Computed values

With B2GP-PLYP-D3(BJ)//ωB97X-D3(BJ), we obtain for the gas-phase dissociation Al(iBu)Cl2 → AlCl2 + iBu (remark: not checked against measurements) a bond cleavage energy at 0 K of 3.36 eV.
Calculations on the reaction [C2H3O2]* + HfCp2Me2 → Me* + [C2H3O2]Hf(C5H5)2Me (HfCp2Me2 = bis(cyclopentadienyl)dimethylhafnium) at a full inhibitor layer of acetic acid (bound by AcOH + OH* → C2H3O2* + H2O; 3.4 per nm²) on amorphous SiO₂ with 4.1 OH per 100 Å² of surface (simulation cell cross-section 1.45 nm²) with optB88-vdW//r2SCAN+rVV10 (remark: not checked against measurements; one patch of a glass that a learned potential made; the slab has a lower form) yield a reaction energy from the separated reactants to the adsorbed products of -1.93 eV.
With r2SCAN+rVV10//rev-vdW-DF2, we obtain for the CH₃CH₂CH/Ni(111) adsorption system (remark: the same calculation in rev-vdW-DF2 missed its lab check) an E_f (vs. CH₄(g), H₂(g)) of 2.09 eV.
Calculations on an O atom (bonded to 4 Zn; to 5 Zn without the defect; 3.42 Å from the defect) at an O vacancy (charge 0; the missing O was bonded to 1 Ga and 2 Zn; nearest metals Ga at 1.6 Å, Zn at 1.6 Å, Zn at 1.7 Å, Zn at 3.2 Å and Ga at 3.3 Å) in gallium zinc oxide (amorphous, 1 Ga per 5 Zn) with HSE06 on r2SCAN geometries (remark: such values missed their lab check; a learned potential made the glass) yield a C_Q (e²qQ/h) of ¹⁷O of -1.89 MHz.
Calculations on RuCl(CO)₃* dissociation to Ru(CO)₃* + Cl* at the (0001) surface of ruthenium with r2SCAN+rVV10//rev-vdW-DF2 (remark: the same calculation in rev-vdW-DF2 missed its lab check) yield an activation energy from the adsorbed reactant of 0.01 eV.
With LAK on r2SCAN geometries, we obtain for an O atom (neighbours Ga at 1.82 Å (which has 4 O), Zn at 1.94 Å (4 O), Zn at 1.98 Å (4 O); 2.89 Å from the defect) at an O vacancy (charge +2; the missing O was bonded to 3 Ga; nearest metals Ga at 2.3 Å, Ga at 2.6 Å, Ga at 2.8 Å, Ga at 2.8 Å and Zn at 2.9 Å) in amorphous oxide with a metal composition of In:Ga:Zn = 1:3:2 (remark: such values missed their lab check; a learned potential made the glass) a C_Q (e²qQ/h) of ¹⁷O of 4.47 MHz and an EFG asymmetry parameter η of 0.59.
Calculations on the reaction GeH3Cl(g) → GeH3* + Cl* (dissociative adsorption) at two bonded surface atoms (bare Si and bare Si) on H/Si(110) surface, H-covered everywhere but the reaction site (periodic surface cell, 1.25 nm²) with transition-state theory on RPBE//r2SCAN+rVV10 (remark: r2SCAN+rVV10 missed its lab check on barriers) yield a log10(rate/s⁻¹) per free site from the gas at 1 Torr, 400 °C of -0.7, a log10(rate/s⁻¹) per free site from the gas at 1 Torr, 600 °C of -0.1, a log10(rate/s⁻¹) per free site from the gas at 1 Torr, 800 °C of 0.3 and a log10(rate/s⁻¹) per free site from the gas at 1 Torr, 1000 °C of 0.6.
Calculations on gaseous V(O)Me3 (name: trimethyloxovanadium) with ωB97M-V//ωB97X-D3(BJ) (remark: not checked against measurements) yield an ionisation energy (vertical) of 10.27 eV, an adiabatic ionization energy (AIE) including structural rearrangement of the cation of 7.36 eV, an EA_vert of 1.07 eV and an EA_ad of 1.65 eV.
With PBEsol + harmonic transition-state theory on rescaled r2SCAN geometries and vibrations, we obtain for H migration by the interstitial mechanism in IrSi (Pnma) (no tunneling, in the slowest direction, along [100]) (remark: not checked against measurements) a log10 diffusivity (m²/s, T = 100 °C) of -13.1, a log10 diffusivity (m²/s, T = 400 °C) of -10.1, a log10 diffusivity (m²/s, T = 800 °C) of -8.8, a diffusion E_a (local Arrhenius slope, 400 °C) of 0.48 eV and a common logarithm of the diffusion frequency factor D₀ in m²/s at 400 °C of -6.5.
With r2SCAN meta-GGA, we obtain for Si:HfO₂ in the non-polar Pbcn phase, 6.25% Si on cation sites (epitaxial constraint: polar phase (001), biaxial strain -2%, orientation of lowest energy for this phase, 1 SQS, Hf₃₀Si₂O₆₄) (remark: not checked against measurements) a relative energy with respect to the ferroelectric Pca2_1 film of -34.8 meV per formula unit.
With r2SCAN meta-GGA, we obtain for the 10 non-hydroxyl O atoms (those within 4 Å of the defect) at interstitial H (charge +1; as a hydroxyl; nearest metals Ga at 2.4 Å, In at 2.6 Å, Ga at 2.8 Å, Ga at 2.9 Å and Zn at 3.0 Å) in amorphous InGaZnO₄ (a-InGaZnO₄) (remark: not checked against measurements; a learned potential made the glass; includes a lasting rearrangement of the glass; without the cell's charged background, about 0.2 eV higher per unit of positive charge) an initial-state contribution to the mean oxygen 1s binding-energy shift from the same atoms in the absence of the defect of 0.16 eV.
Calculations on gaseous Ti(NMe2)(OH)⁻ (anion of: (dimethylamido)(hydroxo)titanium) with ωB97M-V//ωB97X-D3(BJ) yield a multiplicity of the most stable spin state of 2.